{"compound": "Cd4HgZnS6", "space_group": "P3m1", "method": "DFT-r2SCAN", "lattice parameter a [Å]": 4.100, "lattice constant c [Å]": 20.21}
{"compound": "Si2GeSn", "space_group": "Ama2", "system": "(100) facet, 10.0 Å slab, dangling bonds saturated with H", "method": "TPSS", "conduction band minimum below the vacuum level [eV]": 3.65}
{"compound": "KInF3", "space_group": "R-3", "method": "r2SCAN+D3(BJ)", "remark": "doubtful: it includes the strain energy of another functional's geometry", "E_f [eV/atom]": -2.71}
{"compound": "HgZnSSe", "space_group": "Cm", "system": "N substitutional on S (next to 1 Hg and 3 Zn), sublattice concentration 1/9", "method": "DFT-r2SCAN", "computed occupied-unoccupied gap [eV]": 0.000}
{"compound": "CaPt7Bi2P2", "space_group": "I4/mmm", "system": "Co substitutional on Pt (12-fold site), sublattice concentration 1/14", "method": "DFT-r2SCAN", "ΔE_sub [eV]": 1.91}
{"compound": "Sc2GeSe4", "space_group": "R3m", "system": "neutral Li interstitial, 28-atom cell", "method": "optB88-vdW", "computed occupied-unoccupied gap [eV]": 0.000}
{"compound": "Sb4Se3", "space_group": "C2/m", "system": "Cl substitutional on Se (site 3 of 3), sublattice concentration 1/18", "method": "rev-vdW-DF2", "D(E) averaged from about 0.4 eV below to about 0.4 eV above EF [states/eV per atom]": 0.236}
{"compound": "SrLa4", "space_group": "I4/mmm", "system": "(101) facet, 11.0-Å-thick slab", "method": "r2SCAN+D3(BJ)+SOC", "vacuum work function [eV]": 2.78}
{"compound": "Ti4Mo3", "system": "film with its surfaces parallel to the (10-11) planes, approximately 11 Å thick, {433} in cubic notation, with tantalum replacing the outermost titanium", "method": "DFT (LDA)", "vacuum work function [eV]": 3.35}
{"compound": "YIr4Ga6", "space_group": "I-42m", "method": "DFT-HSE06", "remark": "doubtful: it includes the strain energy of another functional's geometry", "E_f [eV/atom]": -0.63}
{"compound": "Li2MgIr", "space_group": "P-43m", "system": "Cd substitutional on Mg (next to 4 Ir, 4 Li and 6 Mg), sublattice concentration 1/8", "method": "DFT-r2SCAN", "ΔE_sub [eV]": 0.48}
{"compound": "Zn2In2S5", "system": "neutral Zn vacancy (site 2 of 2) in a sheet, calculated in a cell of 36 atoms", "method": "DFT-r2SCAN", "out-of-plane distance between the outermost atoms [Å]": 12.45, "average outward displacement of the defect's nearest neighbors [Å]": -0.077, "maximum change in position of a host atom [Å]": 0.336}
{"compound": "SrCa5Pt3Li3", "space_group": "Cm", "method": "DFT-r2SCAN", "density [g cm⁻³]": 4.347, "average nearest-neighbor distance ⟨dNN⟩ [Å]": 2.765, "lattice parameter a [Å]": 7.412, "lattice constant b [Å]": 12.82, "lattice constant c [Å]": 7.608, "cell angle beta (conventional cell) [degrees]": 109.1}
{"compound": "Na5InS4", "space_group": "P2_1/m", "system": "Zn substitutional on In, sublattice concentration 1/4", "method": "DFT-r2SCAN", "cell spin magnetic moment [μB]": 1, "largest on-site spin moment [μB]": 0.269}
{"compound": "LaZnSi", "space_group": "P6_3/mmc", "system": "neutral La vacancy, 24-atom cell, μi = μi(pure element)", "method": "DFT (LDA)", "remark": "doubtful: it includes the strain energy of another functional's geometry", "ΔEf [eV]": 4.38}
{"compound": "purple plague (AuAl2)", "system": "Sc substitutional on Au, sublattice concentration 1/16", "method": "DFT-HSE06", "remark": "doubtful", "ΔE_sub [eV]": 2.40}
{"compound": "SrScAgSe3", "space_group": "Cmcm", "method": "r2SCAN+rVV10", "direction-averaged hole mass mh (harmonic mean) [m0]": 0.428}
{"compound": "Pt4Au5", "space_group": "I4/mmm", "system": "(110) surface, 12.1 Å film", "method": "DFT-PBEsol", "vacuum work function [eV]": 5.69}
{"compound": "ZrPtAl", "space_group": "P-62c", "system": "neutral interstitial Xe atom, calculated in a cell of 36 atoms", "method": "TM", "remark": "doubtful: the average over energy may be far from the value at the Fermi level itself, and can even change the other way", "D(E) averaged from about 0.4 eV below to about 0.4 eV above EF [states/eV per atom]": 0.455}
{"compound": "Sn3PtS6Te2", "space_group": "Cm", "system": "neutral Te vacancy (next to 1 Pt and 2 Sn), 24-atom cell, μi = μi(pure element)", "method": "DFT-HSE06", "ΔEf [eV]": 0.82}
{"compound": "ScSe", "space_group": "P6_3/mmc", "system": "neutral interstitial O atom, Sc-rich case, periodic cell with 36 atoms", "method": "DFT-PBEsol", "ΔEf [eV]": -2.80}
{"compound": "SnGe4SSe4", "space_group": "R3m", "system": "(11-20) facet, 3.9-Å-thick slab", "method": "HISS", "E_vac − E_VBM [eV]": 5.47}
{"compound": "Zr2TiC3", "space_group": "I4/mmm", "system": "neutral Ti vacancy, calculated in a cell of 30 atoms", "method": "DFT-PBEsol", "D(E) averaged from about 0.4 eV below to about 0.4 eV above EF [states/eV per atom]": 0.296}
{"compound": "Bi2O2S", "space_group": "Pnnm", "system": "(001) facet, 5.7-Å-thick slab", "method": "DFT-HSE06", "surface energy [J m⁻²]": 0.77}